free pair of neutral aluminum and cadmium atoms, lowest electronic state found, spin-unrestricted; scalar-relativistic PBE0 (remark: unlike r2SCAN's); net number of unpaired spins at a separation of 1.5 Å: 1
an isolated pair of neutral Ne and Zr atoms, lowest electronic state found, spin-unrestricted; scalar-relativistic LDA (remark: unlike r2SCAN's); net number of unpaired spins at a separation of 2.2 Å: 2
free pair of neutral argon and germanium atoms, lowest electronic state found, spin-unrestricted; scalar-relativistic r2SCAN; net number of unpaired spins at a separation of 1.1 Å: 2; net number of unpaired spins at a separation of 1.2 Å: 2; net number of unpaired spins at a separation of 1.3 Å: 2; net number of unpaired spins at a separation of 1.4 Å: 2; net number of unpaired spins at a separation of 1.5 Å: 2; net number of unpaired spins at a separation of 1.6 Å: 2
free pair of neutral xenon and gold atoms, lowest electronic state found, spin-unrestricted; scalar-relativistic r2SCAN; net number of unpaired spins at a separation of 2.8 Å: 1
an isolated pair of neutral Sn and Tl atoms, lowest electronic state found, spin-unrestricted; scalar-relativistic PBE0 (remark: unlike r2SCAN's); net number of unpaired spins at a separation of 0.6 Å: 3
an isolated pair of neutral O and F atoms, lowest electronic state found, spin-unrestricted; scalar-relativistic Hartree-Fock (remark: the basis may hold a barely bound electron too tightly; unlike r2SCAN's); net number of unpaired spins at a separation of 0.7 Å: 3
free pair of neutral iron and copper atoms, lowest electronic state found, spin-unrestricted; scalar-relativistic ωB97M-V (remark: unlike r2SCAN's); net number of unpaired spins at a separation of 1.8 Å: 3; net number of unpaired spins at a separation of 2 Å: 3
an isolated pair of neutral B and Hg atoms, lowest electronic state found, spin-unrestricted; scalar-relativistic Hartree-Fock (remark: unlike r2SCAN's); net number of unpaired spins at a separation of 1.2 Å: 3; net number of unpaired spins at a separation of 1.3 Å: 3; net number of unpaired spins at a separation of 1.4 Å: 3; net number of unpaired spins at a separation of 1.5 Å: 3; net number of unpaired spins at a separation of 1.6 Å: 3
free pair of neutral arsenic and selenium atoms, lowest electronic state found, spin-unrestricted; scalar-relativistic r2SCAN; net number of unpaired spins at a separation of 2 Å: 1
free pair of neutral vanadium and krypton atoms, lowest electronic state found, spin-unrestricted; scalar-relativistic r2SCAN; net number of unpaired spins at a separation of 0.25 Å: 1; net number of unpaired spins at a separation of 0.3 Å: 3; net number of unpaired spins at a separation of 0.35 Å: 1; net number of unpaired spins at a separation of 0.4 Å: 1; net number of unpaired spins at a separation of 0.45 Å: 1; net number of unpaired spins at a separation of 0.5 Å: 1
free pair of neutral niobium and molybdenum atoms, lowest electronic state found, spin-unrestricted; scalar-relativistic r2SCAN; net number of unpaired spins at a separation of 0.3 Å: 1; net number of unpaired spins at a separation of 0.35 Å: 1; net number of unpaired spins at a separation of 0.5 Å: 1; net number of unpaired spins at a separation of 0.6 Å: 1; net number of unpaired spins at a separation of 0.7 Å: 1; net number of unpaired spins at a separation of 0.8 Å: 1
free pair of neutral helium and chlorine atoms, lowest electronic state found, spin-unrestricted; scalar-relativistic r2SCAN; net number of unpaired spins at a separation of 0.25 Å: 1; net number of unpaired spins at a separation of 0.3 Å: 1; net number of unpaired spins at a separation of 0.35 Å: 1; net number of unpaired spins at a separation of 0.4 Å: 1; net number of unpaired spins at a separation of 0.45 Å: 1; net number of unpaired spins at a separation of 0.5 Å: 1
free pair of neutral calcium and hafnium atoms, lowest electronic state found, spin-unrestricted; scalar-relativistic r2SCAN; net number of unpaired spins at a separation of 2.2 Å: 4; net number of unpaired spins at a separation of 2.4 Å: 4; net number of unpaired spins at a separation of 2.6 Å: 4; net number of unpaired spins at a separation of 2.8 Å: 4
an isolated pair of neutral F and Nb atoms, lowest electronic state found, spin-unrestricted; scalar-relativistic CCSD(T) (remark: less sure, as one determinant describes the pair poorly; unlike r2SCAN's); net number of unpaired spins at a separation of 1.6 Å: 2
free pair of neutral silicon and tantalum atoms, lowest electronic state found, spin-unrestricted; scalar-relativistic CCSD(T) (remark: unlike r2SCAN's); net number of unpaired spins at a separation of 1.5 Å: 1; net number of unpaired spins at a separation of 1.6 Å: 1; net number of unpaired spins at a separation of 2.2 Å: 1
free pair of neutral helium and rubidium atoms, lowest electronic state found, spin-unrestricted; scalar-relativistic r2SCAN; net number of unpaired spins at a separation of 2.2 Å: 1; net number of unpaired spins at a separation of 2.4 Å: 1; net number of unpaired spins at a separation of 2.6 Å: 1; net number of unpaired spins at a separation of 2.8 Å: 1; net number of unpaired spins at a separation of 3 Å: 1; net number of unpaired spins at a separation of 3.25 Å: 1
free pair of neutral oxygen and niobium atoms, lowest electronic state found, spin-unrestricted; scalar-relativistic r2SCAN; net number of unpaired spins at a separation of 0.45 Å: 1; net number of unpaired spins at a separation of 0.5 Å: 1; net number of unpaired spins at a separation of 0.6 Å: 1; net number of unpaired spins at a separation of 0.7 Å: 1; net number of unpaired spins at a separation of 0.8 Å: 3; net number of unpaired spins at a separation of 0.9 Å: 3
free pair of neutral silicon and tin atoms, lowest electronic state found, spin-unrestricted; scalar-relativistic r2SCAN; net number of unpaired spins at a separation of 0.25 Å: 0.00; net number of unpaired spins at a separation of 0.3 Å: 2; net number of unpaired spins at a separation of 0.35 Å: 2; net number of unpaired spins at a separation of 0.4 Å: 2; net number of unpaired spins at a separation of 0.5 Å: 2; net number of unpaired spins at a separation of 0.6 Å: 2
single gas-phase pair of neutral He atoms, lowest electronic state found, spin-unrestricted; scalar-relativistic r2SCAN (remark: spin-contaminated, so the true ground state's may differ); net number of unpaired spins at a separation of 0.1 Å: 0.00; net number of unpaired spins at a separation of 0.125 Å: 0.00; net number of unpaired spins at a separation of 0.15 Å: 0.00; net number of unpaired spins at a separation of 0.2 Å: 0.00; net number of unpaired spins at a separation of 0.35 Å: 0.00
free pair of neutral barium and platinum atoms, lowest electronic state found, spin-unrestricted; scalar-relativistic LDA (remark: unlike r2SCAN's); net number of unpaired spins at a separation of 0.5 Å: 0.00
an isolated pair of neutral Se and Re atoms, lowest electronic state found, spin-unrestricted; scalar-relativistic MP2 (remark: unlike r2SCAN's); net number of unpaired spins at a separation of 1.8 Å: 1
free pair of neutral lithium and zinc atoms, lowest electronic state found, spin-unrestricted; scalar-relativistic LDA (remark: unlike r2SCAN's); net number of unpaired spins at a separation of 0.35 Å: 1; net number of unpaired spins at a separation of 0.4 Å: 1; net number of unpaired spins at a separation of 0.45 Å: 1; net number of unpaired spins at a separation of 0.5 Å: 1
free pair of neutral cadmium and indium atoms, lowest electronic state found, spin-unrestricted; scalar-relativistic Hartree-Fock (remark: unlike r2SCAN's); net number of unpaired spins at a separation of 0.5 Å: 3; net number of unpaired spins at a separation of 0.7 Å: 3; net number of unpaired spins at a separation of 1.6 Å: 3; net number of unpaired spins at a separation of 1.8 Å: 3
free pair of neutral tin and bismuth atoms, lowest electronic state found, spin-unrestricted; scalar-relativistic r2SCAN; net number of unpaired spins at a separation of 1.6 Å: 1; net number of unpaired spins at a separation of 1.8 Å: 1; net number of unpaired spins at a separation of 2 Å: 1; net number of unpaired spins at a separation of 2.2 Å: 1; net number of unpaired spins at a separation of 2.4 Å: 1
free pair of neutral silicon and scandium atoms, lowest electronic state found, spin-unrestricted; scalar-relativistic r2SCAN (remark: spin-contaminated, so the true ground state's may differ); net number of unpaired spins at a separation of 2.2 Å: 1
free pair of neutral titanium and vanadium atoms, lowest electronic state found, spin-unrestricted; scalar-relativistic MP2 (remark: unlike r2SCAN's); net number of unpaired spins at a separation of 1.3 Å: 3
free pair of neutral indium and bismuth atoms, lowest electronic state found, spin-unrestricted; scalar-relativistic r2SCAN (remark: spin-contaminated, so the true ground state's may differ); net number of unpaired spins at a separation of 0.45 Å: 0.00; net number of unpaired spins at a separation of 0.5 Å: 0.00
free pair of neutral phosphorus and bismuth atoms, lowest electronic state found, spin-unrestricted; scalar-relativistic MP2 (remark: unlike r2SCAN's); net number of unpaired spins at a separation of 0.6 Å: 0.00
free pair of neutral boron and osmium atoms, lowest electronic state found, spin-unrestricted; scalar-relativistic r2SCAN; net number of unpaired spins at a separation of 0.2 Å: 1; net number of unpaired spins at a separation of 0.25 Å: 1; net number of unpaired spins at a separation of 0.3 Å: 1; net number of unpaired spins at a separation of 0.35 Å: 1; net number of unpaired spins at a separation of 0.4 Å: 1; net number of unpaired spins at a separation of 0.45 Å: 1
free pair of neutral titanium and xenon atoms, lowest electronic state found, spin-unrestricted; scalar-relativistic MP2 (remark: less sure, as one determinant describes the pair poorly; unlike r2SCAN's); net number of unpaired spins at a separation of 2 Å: 2
free pair of neutral yttrium and mercury atoms, lowest electronic state found, spin-unrestricted; scalar-relativistic CCSD(T) (remark: unlike r2SCAN's); net number of unpaired spins at a separation of 0.4 Å: 1; net number of unpaired spins at a separation of 2.4 Å: 1
an isolated pair of neutral P and Zn atoms, lowest electronic state found, spin-unrestricted; scalar-relativistic Hartree-Fock (remark: unlike r2SCAN's); net number of unpaired spins at a separation of 1.8 Å: 3; net number of unpaired spins at a separation of 2 Å: 3